According to DFT-PBEsol, AgCuLa2Cd2P4 (space group Cm, #8) (on the lattice of Mg2La2CuAgP4) has a theoretical direct band gap of 0.330 eV.
At the MS-B86bl level, Ag2TlGaO4 (space group P-3m1) shows a N(E) within ~0.2 eV of EF of 0.224 states/eV per atom.
According to EAM (force field), PtAl7 (space group C2/m) (remark: without LO-TO splitting) has a highest-frequency Γ mode without LO–TO splitting of 329 1/cm.
According to DFT-r2SCAN, ScAg2BSe4 (space group I-4, #82) has a heat of formation of -0.6 eV atom⁻¹.
At the r²SCAN+D3(BJ)-ATM level, CH5NO2 (space group Pc, #7) (at 1 GPa) shows a theoretical band gap of 5.0 eV.
At the DFT-r2SCAN level, the molybdenum tungsten oxide Mo3WO12 (space group Pm, #6) (remark: doubtful: the cell and its end members may not have kept one structure) shows a ΔH_mix relative to WO3 (Pbcm) and MoO3 (Pbcm) of 2.506 meV atom⁻¹.
At the DFT-HSE06 level, the scandium sodium sulfide ScNaS2 (space group R-3m, #166) shows an atomic volume of 20 Å³ per atom.
At the DFT-HSE06 level, the barium strontium lead sulfide Ba3SrPb2S8 (space group C2, #5) shows a frequency of the lowest Γ-point optical mode (negative values denote imaginary frequencies) of 46.57 1/cm.
At the PET-OMat-S (machine-learned potential) level, intermetallic MnFeZn4 (space group P4/mmm, #123) shows a frequency of the lowest Γ-point optical mode (negative values denote imaginary frequencies) of 66.68 1/cm.
At the optB88-vdW level, Ga2BiSb (space group P-4m2) shows a ΔH_mix relative to GaSb (F-43m) and GaBi (F-43m) of 6.921 meV atom⁻¹.
According to DFT (LDA), Cu2Ca2Ge2C (space group C2/m, #12) has a theoretical band gap of 0.0 eV.
At the DFT-PBEsol level, the potassium gold selenide KAuSe2 (space group P4/mbm, #127) shows a frequency of the lowest Γ-point optical mode (negative values denote imaginary frequencies) of 21.51 1/cm, a κl,avg (300 K) of 2.256 W/mK, a κph(300 K) perpendicular to the c axis of 0.535 W/mK, a c-axis phonon thermal conductivity κph at T = 300 K of 5.698 W/mK and a κl,avg (300 K, no isotope scattering) of 2.277 W/mK.
According to DFT-PBEsol, MnCuZn6 (space group P4/mmm) (-2% biaxial strain in the (001) plane) has an atomic volume of 13 Å³ per atom.
According to DFT-PBEsol, the calcium tin antimonide Ca2SnSb2 (space group Immm, #71) has a frequency of the lowest Γ-point optical mode (negative values denote imaginary frequencies) of 54.54 1/cm.
According to DFT-HSE06, the hafnium vanadium phosphide Hf3VP4 (space group P3m1, #156) (on the lattice of Hf3TiP4) has a net magnetic moment μ of 0.3 Bohr magnetons per atom.
At the r²SCAN+rVV10 level, intermetallic CoNi2Ga3 (space group P4/mmm, #123) (at 8 GPa) shows an atomic volume of 11 Å³ per atom.